DFT results

Q: What does r2SCAN+rVV10 give for RbKZn2BiAs (space group P3m1)?
A: The nearest neighbours (Zn–As) is 2.57 Å, the nearest neighbours (Zn–Bi) is 2.58 Å, the nearest neighbours (K–Zn) is 3.53 Å and the nearest neighbours (Rb–As) is 3.67 Å.

Task: estimate the r2SCAN result for La4RuIn (space group F-43m).
Answer: nearest neighbours (La–Ru) 2.84 Å, nearest neighbours (In–In) 3.20 Å and nearest neighbours (La–In) 3.45 Å

Q: What does r2SCAN+rVV10 give for K2AgNbS4 (potassium silver niobium sulfide) (space group Fddd)?
A: The nearest neighbours (Nb–S) is 2.30 Å, the nearest neighbours (Ag–S) is 2.50 Å and the nearest neighbours (K–S) is 3.34 Å.

Task: estimate the r2SCAN+rVV10 result for Cs2NaBi (space group Cmcm).
Answer: nearest neighbours (Na–Bi) 3.07 Å and nearest neighbours (Cs–Cs) 3.95 Å

Task: estimate the r2SCAN result for CsBe2ScF8 (cesium beryllium scandium fluoride) (space group R-3).
Answer: nearest neighbours (Be–F) 1.48 Å, nearest neighbours (Sc–F) 2.02 Å and nearest neighbours (Cs–F) 3.07 Å

Q: What does r2SCAN give for CsPuTaO6 (cesium plutonium tantalum oxide) (space group Imma)?
A: The nearest neighbours (Ta–O) is 1.95 Å, the nearest neighbours (Pu–O) is 2.04 Å and the nearest neighbours (Cs–O) is 3.30 Å.

Q: What does r2SCAN give for BaTiO3 (barium metatitanate) (space group P-3m1)?
A: The nearest neighbours (Ti–O) is 1.94 Å and the nearest neighbours (Ba–O) is 2.78 Å.

Task: estimate the r2SCAN result for the Ti-Ni-Al compound Ti4Ni2Al5 (space group P2/m).
Answer: nearest neighbours (Ni–Ni) 2.42 Å, nearest neighbours (Ti–Ni) 2.46 Å, nearest neighbours (Ni–Al) 2.54 Å and nearest neighbours (Al–Al) 2.67 Å

Q: What does r2SCAN give for Zr4Fe7Si6 (zirconium iron silicide) (space group Im-3m)?
A: The nearest neighbours (Fe–Si) is 2.40 Å and the nearest neighbours (Zr–Fe) is 2.77 Å.

Task: estimate the r2SCAN+rVV10 result for Rb2NaGeAs2 (space group Ibam).
Answer: nearest neighbours (Ge–As) 2.63 Å, nearest neighbours (Na–As) 2.96 Å and nearest neighbours (Rb–As) 3.48 Å

Task: estimate the r2SCAN+rVV10 result for C10H8N2O4Zn (space group P-1).
Answer: nearest neighbours (H–C) 1.08 Å, nearest neighbours (C–O) 1.27 Å, nearest neighbours (N–O) 1.34 Å and nearest neighbours (Zn–O) 2.04 Å

Q: What does r2SCAN give for the Co-Ni-Pt compound CoNi7Pt4 (space group P-1)?
A: The nearest neighbours (Co–Ni) is 2.51 Å, the nearest neighbours (Ni–Ni) is 2.51 Å and the nearest neighbours (Ni–Pt) is 2.52 Å.

Task: estimate the r2SCAN result for the V-Fe-Ni compound VFe3Ni12 (space group P4/mmm).
Answer: nearest neighbours (Fe–Ni) 2.47 Å, nearest neighbours (Ni–Ni) 2.48 Å and nearest neighbours (V–Ni) 2.48 Å

Q: What does r2SCAN give for Hf2TiPd4Sb4 (hafnium titanium palladium antimonide) (space group I-42m)?
A: The nearest neighbours (Ti–Pd) is 2.60 Å, the nearest neighbours (Pd–Sb) is 2.68 Å and the nearest neighbours (Hf–Pd) is 2.69 Å.

Task: estimate the r2SCAN result for the La-Zn compound LaZn6 (space group Pnma).
Answer: nearest neighbours (Zn–Zn) 2.45 Å and nearest neighbours (La–Zn) 3.02 Å

Task: estimate the r2SCAN+rVV10 result for Bi2SbS4Br (space group C2/m).
Answer: nearest neighbours (Bi–S) 2.70 Å, nearest neighbours (Sb–S) 2.73 Å and nearest neighbours (Bi–Br) 3.25 Å